Simulation summary

| Crystal | Case | Functional | Remark | Result |
|---|---|---|---|---|
| amorphous HfO2 with 6.7 OH groups/nm² | N atom (in C8H25N4Zr; bonded to 2 C and Zr, and to Hf of the surface) of reacted Zr(NMe2)4 (turned into C8H25N4Zr (with H from the slab, on Hf and O)), coverage 0.84 × 10¹⁴ cm⁻² | r²SCAN+rVV10 | one small patch, and a learned potential made the glass; other products may be lower | minimum N–C bond length 1.46 Å; maximum N–C bond length 1.47 Å; bonded N–Zr distance 2.25 Å; adsorbate–surface N–Hf bond length 2.41 Å; perpendicular height above the outermost heavy atom of the adsorbate-free substrate -0.8 Å |
| pristine ruthenium (0001) substrate | N atom (bonded to 2 C and Zr) of intact adsorbed Zr(NMe2)4, coverage 0.99 × 10¹⁴ cm⁻² | r²SCAN+rVV10 | - | minimum N–C bond length 1.44 Å; maximum N–C bond length 1.45 Å; bonded N–Zr distance 2.11 Å; perpendicular height above the outermost heavy atom of the adsorbate-free substrate 4.6 Å |
| bare Mo(110) | N atom (bonded to 2 C, and to Mo of the surface) of intact adsorbed pyridine, coverage 0.89 per nm² | r²SCAN+rVV10 | - | minimum N–C bond length 1.38 Å; maximum N–C bond length 1.41 Å; adsorbate–surface N–Mo bond length 2.08 Å; perpendicular height above the outermost heavy atom of the adsorbate-free substrate 2.1 Å |
| amorphous Al2O3 with 7.2 F per nm² | N atom (bonded to 2 C and Si, and to Al of the surface) of intact adsorbed SiH3(NiPr2), coverage 0.90 per nm² | r²SCAN+rVV10 | one small patch, and a learned potential made the glass; the surface is metastable, as it has a lower form; a bond of the surface opens | minimum N–C bond length 1.54 Å; maximum N–C bond length 1.55 Å; bonded N–Si distance 1.81 Å; adsorbate–surface N–Al bond length 2.12 Å; perpendicular height above the outermost heavy atom of the adsorbate-free substrate 0.6 Å |
| low-cristobalite SiO2 (101) facet terminated by single silanols at 4.9/nm² | N atom (in C6H16HfN2; bonded to 2 C and Hf; one of 2 alike) of the adsorbed product of the step O-H* + O-Hf(NEtMe)3* → (O)2Hf(NEtMe)2* + HNEtMe (earlier: Hf(NEtMe)4 binds at O-H and loses NEtMe as HNEtMe), coverage 0.61 × 10¹⁴ cm⁻² | r²SCAN+rVV10 | the product may have lower forms | minimum N–C bond length 1.45 Å; maximum N–C bond length 1.46 Å; bonded N–Hf distance 2.01 Å; perpendicular height above the outermost heavy atom of the adsorbate-free substrate 2.4 Å |
| O-covered Ir(111) (0.25 ML, fcc sites, 2×2) | N atom (in C6H19N3Si; bonded to 2 C and Si, and to Ir of the surface) of reacted SiH(NMe2)3 (rearranged), coverage 0.98 × 10¹⁴ cm⁻² | r²SCAN+rVV10 | other products may be lower | minimum N–C bond length 1.48 Å; maximum N–C bond length 1.50 Å; bonded N–Si distance 1.80 Å; adsorbate–surface N–Ir bond length 2.36 Å; perpendicular height above the outermost heavy atom of the adsorbate-free substrate 1.2 Å |